Ba3SnGe3Se (Pnma) by HSE → calculated band gap 1.28 eV